First-principles data

## gas-phase dissociation Si2 → Si + Si, parent molecule: disilicon
CCSD(T)//ωB97X-D3(BJ) results
remark: not checked against measurements
BDE(0 K): 3.21 eV

## the gas-phase dissociation SiH3O → SiH3 + O, parent molecule: siloxy radical
PBE0-D3(BJ)//ωB97X-D3(BJ) results
remark: not checked against measurements
BDE(0 K): 4.48 eV

## the gas-phase dissociation GaCl2Br → GaClBr + Cl
ωB97M-V//ωB97X-D3(BJ) results
remark: not checked against measurements
BDE(0 K): 4.07 eV

## gas-phase dissociation Ta(allyl)Cl4 → TaCl4 + allyl
ωB97M-V//ωB97X-D3(BJ) results
remark: not checked against measurements
BDE(0 K): 1.85 eV

## dissociation of LuH3 into LuH2 and H in the gas phase
CCSD(T)//ωB97X-D3(BJ) results
remark: not checked against measurements
BDE(0 K): 3.09 eV

## dissociation of SnHCl2 into SnHCl and Cl in the gas phase
PBE0-D3(BJ)//ωB97X-D3(BJ) results
remark: not checked against measurements
BDE(0 K): 2.52 eV

## gas-phase dissociation MeNHNH2 → CH3NHNH + H, parent molecule: methylhydrazine
B2GP-PLYP-D3(BJ)//ωB97X-D3(BJ) results
remark: not checked against measurements
BDE(0 K): 3.31 eV

## gas-phase dissociation MoCl5(NMe3) → MoCl4(NMe3) + Cl
B2GP-PLYP-D3(BJ)//ωB97X-D3(BJ) results
remark: not checked against measurements
BDE(0 K): 1.75 eV

## the gas-phase dissociation B2(OH)4 → HOBB(OH)2 + OH, parent molecule: tetrahydroxydiboron
CCSD(T)//ωB97X-D3(BJ) results
remark: not checked against measurements
BDE(0 K): 6.33 eV

## bond scission in a free Sb(SH) molecule yielding Sb and SH
PBE0-D3(BJ)//ωB97X-D3(BJ) results
remark: not checked against measurements
BDE(0 K): 2.45 eV

## dissociation of SbF2 into SbF and F in the gas phase
PBE0-D3(BJ)//ωB97X-D3(BJ) results
remark: not checked against measurements
BDE(0 K): 4.40 eV

## gas-phase dissociation B(SMe)3 → B(SMe)2 + SMe
PBE0-D3(BJ)//ωB97X-D3(BJ) results
remark: not checked against measurements
BDE(0 K): 4.12 eV